DFT results

## aqueous Ga–As oxidation reaction between H$_2$O$_2$ and the Ga(OH)$_2$(H$_2$O)–AsH$_2$ molecular cluster model of GaAs, extra explicit H2O: 3, etchant: 1 mol/L, reaction type: multistep oxidation
ωB97M-V/SMD//B3LYP-D4 results
remark: this method missed its lab check; probably too high, as this functional overestimates saddles with a long O-O bond; includes the metal's uptake of water; the metal may hold too few waters
electronic energy of the first transition state relative to the separated reactants (As-O forms, O-O breaks and 2 H transfers): 55.6 kJ/mol

## the aqueous cleavage of the Si-Ge bond of SiH2(GeH3)-GeH3 (a cluster model of SiGe) by OH⁻ with N(CH3)4⁺, 3 further explicit waters, etchant at 1 mol/L, its parts already together, associative path
ωB97M-V/SMD//B3LYP-D4 results
remark: this method missed its lab check; a structure keeps a stray imaginary mode; the vibrations don't confirm a saddle
electronic energy of the first saddle point (Si–O bond formation) measured from the separated reactants: -21.2 kJ/mol

## oxidative attack by aqueous peroxyacetic acid on the Ge–H bond of the Ge model cluster GeH(GeH$_3$)F-H, extra explicit H2O: 3, etchant: 1 mol/L, reaction type: multistep oxidation
ωB97M-V/SMD//B3LYP-D4 results
remark: this method missed its lab check; no saddle was found, so a constrained structure stands in for it
electronic energy of the first saddle point (Ge–O bond formation) measured from the separated reactants: -22.3 kJ/mol

## the aqueous oxidation of the Ge-H bond of GeH(SiH3)F-H (a cluster model of SiGe) by HO2⁻, 3 further explicit waters, etchant at 1 mol/L, multistep oxidation
ωB97M-V/SMD//B3LYP-D4 results
remark: this method missed its lab check; no saddle was found, so a constrained structure stands in for it
electronic energy of the first saddle point (Ge–O bond formation) measured from the separated reactants: -23.8 kJ/mol

## the aqueous cleavage of the Si-H bond of Si(OH)-H on an edge of a ten-atom cage cut from silicon and capped with H, as on a (100) face (a cluster model of silicon) by F⁻, 3 further explicit waters, etchant at 1 mol/L, associative path
ωB97M-V/SMD//B3LYP-D4 results
remark: this method missed its lab check; no saddle was found, so a constrained structure stands in for it
electronic energy of the first saddle point (Si–F bond formation) measured from the separated reactants: -15.4 kJ/mol

## the aqueous cleavage of the Si-Si bond of SiH2(OH)-Si(OH)3 (a cluster model of silicon) by F⁻, 3 further explicit waters, etchant at 1 mol/L, associative path
ωB97M-V/SMD//B3LYP-D4 results
remark: this method missed its lab check; the vibrations don't confirm a saddle
electronic energy of the first saddle point (Si–F bond formation) measured from the separated reactants: -43.3 kJ/mol

## neutral Ge–Si bond hydrolysis in GeF$_3$–SiH$_3$ (SiGe cluster model) in water, neat H₂O, associative path, 3 added explicit H₂O
ωB97M-V/SMD//B3LYP-D4 results
remark: this method missed its lab check; no saddle was found, so a constrained structure stands in for it
electronic energy of the first saddle point (Ge–O bond formation) measured from the separated reactants: -25.1 kJ/mol

## scission of the Si-N bond of SiF$_3$-N(SiH$_3$)$_2$ (a Si3N4 model cluster) by NH$_2$O⁻ in aqueous solution, with 3 extra explicit water molecules and 1 M etchant, via an associative route
ωB97M-V/SMD//B3LYP-D4 results
remark: this method missed its lab check; no saddle was found, so a constrained structure stands in for it
electronic energy of the first saddle point (Si–N bond formation) measured from the separated reactants: -14.4 kJ/mol

## bond-cleaving attack of water, assisted by H$_3$PO$_4$, on the Si–O bond of the SiON cluster model SiF$_3$-OSi(NH$_2$)$_3$ in the aqueous phase, with 3 extra explicit water molecules and 1 M etchant, via an associative route
ωB97M-V/SMD//B3LYP-D4 results
remark: this method missed its lab check; no saddle was found, so a constrained structure stands in for it
electronic energy of the first saddle point (Si–O bond formation) measured from the separated reactants: -62.1 kJ/mol

## reaction Si(SiH$_3$)$_2$F-SiH$_3$ + HF$_2$⁻ (Si-Si cleavage, aqueous, Si cluster model), with 3 extra explicit water molecules and 1 M etchant, via an associative route
ωB97M-V/SMD//B3LYP-D4 results
remark: this method missed its lab check; no saddle was found, so a constrained structure stands in for it
electronic energy of the first saddle point (Si–F bond formation) measured from the separated reactants: -13.2 kJ/mol

## aqueous SiH$_2$(GeH$_3$)-GeH$_3$ + HCl reaction (Si–Ge cleavage, SiGe cluster model), 3 extra explicit H2O, [preassociated etchant] = 1 M, direct route, no adduct
ωB97M-V/SMD//B3LYP-D4 results
remark: this method missed its lab check; no saddle was found, so a constrained structure stands in for it
electronic energy of the first transition state relative to the separated reactants (Si-Cl forms and Si-Ge breaks): 83.6 kJ/mol

## oxidation by aqueous HO$_2$⁻ of the Ge–Ge bond in germanium modeled as a GeH(GeH$_3$)F–GeH$_3$ cluster, extra explicit H2O: 3, etchant: 1 mol/L, reaction type: multistep oxidation
ωB97M-V/SMD//B3LYP-D4 results
remark: this method missed its lab check; no saddle was found, so a constrained structure stands in for it
electronic energy of the first saddle point (Ge–O bond formation) measured from the separated reactants: -31.4 kJ/mol

## aqueous Ge(OSiH$_3$)$_3$-SiH$_3$ + HO$_2$⁻ reaction (oxidation at the Ge–Si bond, cluster model of SiGe under native oxide), extra explicit H2O: 3, etchant: 1 mol/L, reaction type: multistep oxidation
ωB97M-V/SMD//B3LYP-D4 results
remark: this method missed its lab check; the vibrations don't confirm a saddle
electronic energy of the first saddle point (Ge–O bond formation) measured from the separated reactants: -33.4 kJ/mol

## aqueous Si(OSiH$_3$)$_3$-GeH$_3$ + HO$_2$⁻ reaction (oxidation at the Si–Ge bond, cluster model of SiGe under native oxide), extra explicit H2O: 3, etchant: 1 mol/L, reaction type: multistep oxidation
ωB97M-V/SMD//B3LYP-D4 results
remark: this method missed its lab check; no saddle was found, so a constrained structure stands in for it
electronic energy of the first saddle point (Si–O bond formation) measured from the separated reactants: -32.0 kJ/mol

## SiHF$_2$-H + HO$_2$⁻ reaction (Si–H oxidation in water), extra explicit H2O: 3, etchant: 1 mol/L, reaction type: multistep oxidation
ωB97M-V/SMD//B3LYP-D4 results
remark: this method missed its lab check; no saddle was found, so a constrained structure stands in for it
relative electronic energy of TS1 (Si–O formation and H transfer, separated reactants set to zero): -16.6 kJ/mol

## Ge–H bond cleavage in the germanium cluster model GeH(GeH$_3$)F-H by OH⁻ in aqueous solution, with 3 extra explicit water molecules and 1 M etchant, via an associative route
ωB97M-V/SMD//B3LYP-D4 results
remark: this method missed its lab check; no saddle was found, so a constrained structure stands in for it
electronic energy of the first saddle point (Ge–O bond formation) measured from the separated reactants: -21.6 kJ/mol
electronic energy of the germanium–hydrogen bond cleavage transition state (TS2) referenced to the infinitely separated reactants: 35.5 kJ/mol

## the aqueous cleavage of the Si-H bond of SiH-H on an edge of a ten-atom cage cut from silicon and capped with H, as on a (100) face (a cluster model of silicon) by HF2⁻, 3 further explicit waters, etchant at 1 mol/L, associative path
ωB97M-V/SMD//B3LYP-D4 results
remark: this method missed its lab check; a structure keeps a stray imaginary mode; the vibrations don't confirm a saddle
electronic energy of the first saddle point (Si–F bond formation) measured from the separated reactants: 45.9 kJ/mol

## oxidation of the Ga–As bond in GaAs (modeled as the cluster Ga(OH)$_2$(H$_2$O)-AsH$_2$) by H$_2$O$_2$ together with H$_3$O⁺ in water, 1 mol dm⁻³ preassociated etchant, 3 further water molecules treated explicitly, oxidation in more than one elementary step
ωB97M-V/SMD//B3LYP-D4 results
remark: this method missed its lab check; probably too high, as this functional overestimates saddles with a long O-O bond; includes the metal's uptake of water; the metal may hold too few waters
electronic energy of the first transition state relative to the separated reactants (As-O forms, O-O breaks and H transfer): 27.8 kJ/mol

## aq. HO$_2$⁻ oxidation of GeH(SiH$_3$)F-SiH$_3$ (Ge-Si bond, cluster model for SiGe), extra explicit H2O: 3, etchant: 1 mol/L, reaction type: multistep oxidation
ωB97M-V/SMD//B3LYP-D4 results
remark: this method missed its lab check; no saddle was found, so a constrained structure stands in for it
electronic energy of the first saddle point (Ge–O bond formation) measured from the separated reactants: -32.5 kJ/mol

## Si-N bond-breaking reaction in wet etching of silicon nitride (modeled as a SiF$_3$-N(SiH$_3$)$_2$ cluster) by aqueous OH⁻ with N(CH$_3$)$_4$⁺, associative reaction path, 1 M etchant as a preformed complex, 3 added explicit waters
ωB97M-V/SMD//B3LYP-D4 results
remark: this method missed its lab check; no saddle was found, so a constrained structure stands in for it
relative electronic energy of TS1 (Si–O formation and H transfer, separated reactants set to zero): -27.5 kJ/mol

## Ge-Ge scission by OH⁻(aq) (Ge model cluster: GeH(GeH$_3$)F-GeH$_3$), with 3 extra explicit water molecules and 1 M etchant, via an associative route
ωB97M-V/SMD//B3LYP-D4 results
remark: this method missed its lab check; no saddle was found, so a constrained structure stands in for it
electronic energy of the first saddle point (Ge–O bond formation) measured from the separated reactants: -25.8 kJ/mol
electronic energy of TS2 (Ge–Ge bond cleavage) relative to separated reactants: -9.8 kJ/mol

## aqueous cleavage of the Si-Si bond of Si(OSiH3)2(SiH3)-SiH3 (a cluster model of silicon under its native oxide) by F⁻, with 3 extra explicit water molecules and 1 M etchant, via an associative route
ωB97M-V/SMD//B3LYP-D4 results
remark: this method missed its lab check; no saddle was found, so a constrained structure stands in for it
electronic energy of the first saddle point (Si–F bond formation) measured from the separated reactants: 14.7 kJ/mol

## Si–N bond scission by aqueous HF/H$_3$PO$_4$ in the SiN_x model cluster Si(NH$_2$)$_3$-NHSiH$_3$, associative reaction path, 1 M etchant as a preformed complex, 3 added explicit waters
ωB97M-V/SMD//B3LYP-D4 results
remark: this method missed its lab check; the vibrations don't confirm a saddle
electronic energy of the first saddle point (Si–F bond formation) measured from the separated reactants: -75.7 kJ/mol

## aqueous Ga–P oxidation reaction between Cl$_2$ and the Ga(OH)$_2$(H$_2$O)–PH$_2$ molecular cluster model of GaP, extra explicit H2O: 3, etchant: 1 mol/L, reaction type: multistep oxidation
ωB97M-V/SMD//B3LYP-D4 results
remark: this method missed its lab check; no saddle was found, so a constrained structure stands in for it; includes the metal's uptake of water; the metal may hold too few waters
electronic energy of the first transition state relative to the separated reactants (P-Cl forms and Cl-Cl breaks): -53.1 kJ/mol
electronic energy of TS2 (P–Cl bond formation) relative to separated reactants: -274.3 kJ/mol

## the aqueous cleavage of the Ge-Sn bond of GeF3-SnH3 (a cluster model of GeSn) by F⁻, 3 further explicit waters, etchant at 1 mol/L, associative path
ωB97M-V/SMD//B3LYP-D4 results
remark: this method missed its lab check; no saddle was found, so a constrained structure stands in for it
electronic energy of the first saddle point (Ge–F bond formation) measured from the separated reactants: -31.9 kJ/mol

## aqueous cleavage of the Si-Si bond of SiH-Si under the dimer of a nine-atom cage cut from Si(100) and capped with H (a cluster model of silicon) by HF, reactants plus 3 explicit H2O, etchant conc. 1 M, direct non-adduct route
ωB97M-V/SMD//B3LYP-D4 results
remark: this method missed its lab check; no saddle was found, so a constrained structure stands in for it
electronic energy of the first transition state relative to the separated reactants (Si-F forms, Si-Si breaks and 2 H transfers): 67.3 kJ/mol

## aqueous cleavage of the Si-O bond of SiH-O at a corner of the cage Si4O6, whose other corners bear H (a cluster model of hydrogen silsesquioxane) by water, neat H₂O, associative path, 3 added explicit H₂O
ωB97M-V/SMD//B3LYP-D4 results
remark: this method missed its lab check; no saddle was found, so a constrained structure stands in for it
electronic energy of the first saddle point (Si–O bond formation) measured from the separated reactants: -15.1 kJ/mol

## aqueous SiHF$_2$-H + HF$_2$⁻ reaction (Si-H bond broken), with 3 extra explicit water molecules and 1 M etchant, via an associative route
ωB97M-V/SMD//B3LYP-D4 results
remark: this method missed its lab check; no saddle was found, so a constrained structure stands in for it
electronic energy of the first saddle point (Si–F bond formation) measured from the separated reactants: -18.1 kJ/mol

## aqueous GaCl$_2$(H$_2$O)-SbH$_2$ + HBr reaction (Ga–Sb cleavage, GaSb cluster model), 3 extra explicit H2O, [preassociated etchant] = 1 M, via initial coordination of the entering group to the metal
ωB97M-V/SMD//B3LYP-D4 results
remark: this method missed its lab check; includes the metal's uptake of water; the metal may hold too few waters
electronic energy of the first transition state relative to the separated reactants (Ga-Br forms and Ga-O breaks): -21.0 kJ/mol
ΔE$_{el}$(INT1, bond intact, new non-aqua ligand on the metal) vs. separated reactants: -60.7 kJ/mol
relative electronic energy of TS2 (H transfer, separated reactants as zero): 22.2 kJ/mol
second-intermediate electronic energy (bond not yet cleaved, incoming non-water group coordinated to the metal, zero at infinitely separated reactants): -10.7 kJ/mol
electronic energy of TS3 (Ga-Sb bond cleavage) relative to the separated reactants: 2.0 kJ/mol
ΔE$_{elec}$ of the product complex vs. separated reactants: -50.1 kJ/mol

## Ge–O bond-breaking reaction in the etching of SiGe oxide by aqueous HF with H$_3$O⁺, modeled by the GeF$_3$-OSiH$_3$ cluster, associative reaction path, 1 M etchant as a preformed complex, 3 added explicit waters
ωB97M-V/SMD//B3LYP-D4 results
remark: this method missed its lab check; no saddle was found, so a constrained structure stands in for it
relative electronic energy of TS1 (Ge–F formation and H transfer, separated reactants set to zero): -31.3 kJ/mol

## NH$_3$-assisted hydrolysis of the Si–N bond in the silicon nitride cluster model SiF$_3$-N(SiH$_3$)$_2$ in aqueous solution, with 3 extra explicit water molecules and 1 M etchant, via an associative route
ωB97M-V/SMD//B3LYP-D4 results
remark: this method missed its lab check; no saddle was found, so a constrained structure stands in for it
electronic energy of the first saddle point (Si–O bond formation) measured from the separated reactants: -25.1 kJ/mol

## cleavage of the Ga–P bond by aqueous OH⁻ in the Ga(OH)$_2$(H$_2$O)-PH$_2$ cluster model of GaP, with 4 extra water molecules treated explicitly, 1 mol L⁻¹ etchant, via hydrolysis
ωB97M-V/SMD//B3LYP-D4 results
remark: this method missed its lab check; the vibrations don't confirm a saddle; includes the metal's uptake of water; the metal may hold too few waters
electronic energy of the first transition state relative to the separated reactants (Ga-O forms and Ga-P breaks): -27.2 kJ/mol